Calculated properties

At the DFT-PBEsol level, Te(Br) in a sheet of NbS2Br2 (1 in 12) shows a total spin magnetic moment of the cell of 1 μB and a largest atomic spin magnetic moment of 0.378 μB.
According to DFT-r2SCAN, the (110) facet of orthorhombic Nb-W-Mo compound NbW3Mo2 [Imma] (8.1 Å film) has a density of states within about 0.2 eV of the Fermi energy of 0.721 states/eV per atom.